Within r²SCAN, Ba₂SrU₃N₈ (space group R3m) is found to have an E(VB) − E(VB−1) of 0.31 eV.